DFT results

Task: estimate the r2SCAN+U result for Mn2Ni3O24P6W (P1, triclinic).
Answer: enthalpy of formation -2.11 eV/atom

Q: What does DFT-r2SCAN give for GaIr2Sc (P4/mmm, tetragonal)?
A: The enthalpy of formation is -0.82 eV/atom.

Task: estimate the r2SCAN+rVV10 result for Br6CaGePb (P-31c, trigonal).
Answer: enthalpy of formation -1.27 eV/atom

Task: estimate the DFT-r2SCAN result for Y5Al (C2/m).
Answer: enthalpy of formation -0.12 eV/atom

Q: What does DFT-r2SCAN give for AuCaGe2 (Cmcm, orthorhombic)?
A: The enthalpy of formation is -0.49 eV/atom.

Q: What does DFT-r2SCAN give for HfTiZn4 (Pmmm)?
A: The enthalpy of formation is -0.24 eV/atom.

Task: estimate the r2SCAN+rVV10 result for FrCuNpSe3 (Cmcm).
Answer: enthalpy of formation -1.37 eV/atom

Task: estimate the DFT-r2SCAN result for Tl4BiPa3O12 (Im-3m).
Answer: enthalpy of formation -2.42 eV/atom